DFT results

Task: estimate the r²SCAN+rVV10 with HSE06 band edges result for a Pd(111)/YF₃(010) (β-YF3 type) stack.
Answer: φBn 4.35 eV

Q: What does r²SCAN+rVV10 with HSE06 band edges give for P63/mmc C(0001) on R-3 ZnPdF6(0001) (remark: this method failed a lab check: a barrier's change between two metals on one substrate)?
A: The φBn is 0.422 eV and the φBp is 3.48 eV.

Task: estimate the r²SCAN+rVV10 with HSE06 band edges result for monoclinic YTaO₄(001) with a C40 TaGe₂(101̄1) overlayer (remark: this method failed a lab check: a barrier's change between two metals on one substrate).
Answer: φBn 1.79 eV and φBp 3.85 eV

Task: estimate the r²SCAN+rVV10 with HSE06 band edges result for Pnma TiSi(110) on P21/c La2SiO5(10-1) (remark: this method failed a lab check: a barrier's change between two metals on one substrate).
Answer: φBn 2.21 eV and φBp 4.03 eV

Task: estimate the r²SCAN+rVV10 with HSE06 band edges result for trigonal BaMg₂As₂(101̄1) with a hexagonal Mg(101̄0) overlayer (remark: this method failed a lab check: a barrier's change between two metals on one substrate).
Answer: φBn 0.349 eV and φBp 1.22 eV

Task: estimate the r²SCAN with HSE06 band edges result for the AlGaAs₂(001)/Ni₂Si interface (remark: this method failed a lab check: a barrier's change between two contacts on one III–V crystal; this method failed a lab check: a barrier's change between two nitrides or other such compounds on Si or Ge).
Answer: φBn 1.00 eV and φBp 0.734 eV

Task: estimate the r²SCAN+rVV10 with HSE06 band edges result for a Pb(111)/CaF₂(111) (fluorite type) stack.
Answer: φBn 3.66 eV

Task: estimate the r²SCAN+rVV10 with HSE06 band edges result for hexagonal GaS(0001) with a 1T'-MoTe₂(001) overlayer (remark: this method failed a lab check: a barrier's change between two metals on one substrate).
Answer: φBn 0.977 eV and φBp 1.30 eV

Task: estimate the r²SCAN+rVV10 with HSE06 band edges result for rhombohedral Ba₂NF(101̄1) with a trigonal Sb₂Te(0001) overlayer (remark: this method failed a lab check: a barrier's change between two metals on one substrate).
Answer: φBn 1.46 eV and φBp 0.376 eV

Q: What does r²SCAN with HSE06 band edges give for the InAlP₂(001)/Ni₂Si interface (remark: this method failed a lab check: a barrier's change between two contacts on one III–V crystal; this method failed a lab check: a barrier's change between two nitrides or other such compounds on Si or Ge)?
A: The φBn is 1.19 eV and the φBp is 1.04 eV.

Task: estimate the r²SCAN+rVV10 with HSE06 band edges result for monoclinic Sb₂AsS₂(201̄) with a hexagonal NiAs(101̄0) overlayer (remark: this method failed a lab check: a barrier's change between two metals on one substrate).
Answer: φBn 0.601 eV and φBp 0.00540 eV

Task: estimate the r²SCAN+rVV10 with HSE06 band edges result for Immm Ti3B4(001) on Fm-3m NaF(100) (remark: this method failed a lab check: a barrier's change between two metals on one substrate).
Answer: φBn 1.07 eV and φBp 7.76 eV

Q: What does r²SCAN+rVV10 with HSE06 band edges give for zinc-blende AlSb(100) with a marcasite-type CuSe₂(101) overlayer (remark: this method failed a lab check: a barrier's change between two metals on one substrate)?
A: The φBn is 1.25 eV and the φBp is 0.307 eV.

Task: estimate the r²SCAN+rVV10 with HSE06 band edges result for Cmcm NiB(111) on P63/mmc MnTe(10-12) (remark: this method failed a lab check: a barrier's change between two metals on one substrate).
Answer: φBn 0.881 eV and φBp 0.184 eV

Q: What does r²SCAN+rVV10 with HSE06 band edges give for Fm-3m Pt(111) on I41/a ZrGeO4(001) (remark: this method failed a lab check: a barrier's change between two metals on one substrate)?
A: The φBn is 1.93 eV and the φBp is 3.89 eV.

Q: What does r²SCAN+rVV10 with HSE06 band edges give for monoclinic CuNbO₃(110) with a fcc Au(100) overlayer (remark: this method failed a lab check: a barrier's change between two metals on one substrate)?
A: The φBn is 0.626 eV and the φBp is 1.62 eV.

Task: estimate the r²SCAN+rVV10 with HSE06 band edges result for tetragonal Si₃Ge(112) [diamond structure (110)] with a hexagonal Mo₂GaC(0001) overlayer (remark: this method failed a lab check: a barrier's change between two metals on one substrate).
Answer: φBn 0.282 eV and φBp 0.543 eV

Task: estimate the r²SCAN+rVV10 with HSE06 band edges result for the 1L SnSe/CoSi₂(111) interface (remark: the sheet didn't stay whole; this method failed a lab check: a barrier's change between two contacts, against spectra).
Answer: φBn 1.01 eV and φBp 0.537 eV

Q: What does r²SCAN+rVV10 with HSE06 band edges give for chalcopyrite MgGeAs₂(110) with a monoclinic NbAs₂(201̄) overlayer (remark: this method failed a lab check: a barrier's change between two metals on one substrate)?
A: The φBn is 0.817 eV and the φBp is 0.696 eV.

Task: estimate the r²SCAN+rVV10 with HSE06 band edges result for orthorhombic perovskite NaMgF₃(010) with a D022 NbGa₃(001) overlayer (remark: this method failed a lab check: a barrier's change between two metals on one substrate).
Answer: φBn 2.95 eV and φBp 6.66 eV

Q: What does r²SCAN+rVV10 with HSE06 band edges give for hexagonal BeO(101̄0) with a rhombohedral Bi₄Se₃(0001) overlayer (remark: this method failed a lab check: a barrier's change between two metals on one substrate)?
A: The φBn is 5.36 eV and the φBp is 4.24 eV.

Q: What does r²SCAN+rVV10 with HSE06 band edges give for orthorhombic GeS(100) with a fcc Pd(111) overlayer (remark: this method failed a lab check: a barrier's change between two metals on one substrate)?
A: The φBn is 0.834 eV and the φBp is 0.854 eV.

Q: What does r²SCAN+rVV10 with HSE06 band edges give for Cmcm CrB(111) on P-3m1 Pr2O2S(01-11) (remark: this method failed a lab check: a barrier's change between two metals on one substrate; 4f levels left out)?
A: The φBn is 1.46 eV and the φBp is 2.41 eV.

Task: estimate the r²SCAN+rVV10 with HSE06 band edges result for Pm-3n Nb3Sn(100) on Pnna GeAsSe(001) (remark: this method failed a lab check: a barrier's change between two metals on one substrate).
Answer: φBn 1.65 eV and φBp 0.632 eV